Simulation summary

* Y2RuNi (Fm-3m), (110) surface, 4.7 Å film: r2SCAN+rVV10 surface formation energy 1.47 J m-2
* PtY2Te (R3m, no. 160), (11-20) facet, 12.4-Å-thick slab: r2SCAN surface formation energy 1.05 J m-2
* Ti4Nb4Rh (I4/mmm), (100) surface, 9.6 Å film: PET-MAD-S 1.6 (machine-learned potential) surface formation energy 2.28 J m-2
* Mn2FeGe (F-43m), (110) surface, 4.0 Å film: WC (remark: doubtful: it includes the strain energy of another functional's geometry) surface formation energy 2.48 J m-2
* ordered MgS0.2Te0.8 (I-4m2, no. 119), (100) facet, 4.5-Å-thick slab: mBEEF (remark: doubtful: it includes the strain energy of another functional's geometry) surface formation energy 0.33 J m-2
* CrB-type MnB, (100) facet, 8.7-Å-thick slab: SOGGA (remark: doubtful: it includes the strain energy of another functional's geometry) surface formation energy 4.24 J m-2
* ZnAuLaAs2 (P3m1, no. 156), (11-20) facet, 6.5-Å-thick slab: vdW-DF2 (remark: doubtful: it includes the strain energy of another functional's geometry) surface formation energy 0.59 J m-2
* AuRhMg2 (P4/mmm, no. 123), (110) facet, 11.4-Å-thick slab: HSE06 (remark: doubtful: it includes the strain energy of another functional's geometry) surface formation energy 1.25 J m-2
* Sn4Ti6Y (R-3m, no. 166), (10-11) facet, 9.6-Å-thick slab: PET-OMat-S (machine-learned potential) surface formation energy 1.46 J m-2
* FeCd4OSe4 (I-4, no. 82), (100) facet, 9.1-Å-thick slab: r2SCAN surface formation energy 0.62 J m-2
* Ga2Zn2Ca2Sr (R-3m, no. 166), (11-20) facet, 11.2-Å-thick slab: HSE06 (remark: doubtful: it includes the strain energy of another functional's geometry) surface formation energy 0.87 J m-2
* AlCo3Hf2 (P63/mmc, no. 194), (10-10) facet, 4.3-Å-thick slab: r2SCAN (remark: doubtful: the cells may be in different spin or electronic states, so their differences needn't come from the stated change) surface formation energy 2.60 J m-2
* AuCaSb (P63mc, no. 186), (11-20) facet, 7.0-Å-thick slab: AM05 surface formation energy 0.85 J m-2
* BaY2NiO5 (Immm), (100) surface, 5.6 Å film: HSE06 (remark: not the ground state) surface formation energy 1.37 J m-2
* Au2GeBi2 (P-1, no. 2), (010) facet, 12.0-Å-thick slab: HSE12s (remark: doubtful: it includes the strain energy of another functional's geometry) surface formation energy 0.50 J m-2
* AlTi8Sb2 (C2/m, no. 12), (100) facet, 13.3-Å-thick slab: PET-MAD-S 1.6 (machine-learned potential) surface formation energy 1.43 J m-2
* FeAl6Si2 (P-62m), (10-10) surface, 5.8 Å film: PBEsol surface formation energy 1.11 J m-2
* cation-ordered orthorhombic TiZnN2, (010) facet, 6.5-Å-thick slab: r2SCAN+rVV10 surface formation energy 2.00 J m-2
* In2Hf6N (P-3m1, no. 164), (10-10) facet, 10.8-Å-thick slab: r2SCAN surface formation energy 1.60 J m-2
* ordered Cd0.8Hg0.2Te (I-4m2, no. 119), (100) facet, 6.9-Å-thick slab: PBEsol surface formation energy 0.27 J m-2
* Mo3W2Nb2 (C2/m, no. 12), (100) facet, 14.9-Å-thick slab: HSE06 (remark: doubtful: it includes the strain energy of another functional's geometry) surface formation energy 3.44 J m-2
* Al2Ga2Rh3 (R-3m, no. 166), (0001) facet, 20.2-Å-thick slab: r2SCAN+SOC surface formation energy 1.28 J m-2
* CdPbSe2 (P63mc, no. 186), (10-10) facet, 11.0-Å-thick slab: rev-vdW-DF2 (remark: doubtful: it includes the strain energy of another functional's geometry) surface formation energy 0.27 J m-2
* Zn3Ni7 (C2/m, no. 12), (110) facet, 10.3-Å-thick slab: optB88-vdW (remark: doubtful: it includes the strain energy of another functional's geometry) surface formation energy 2.60 J m-2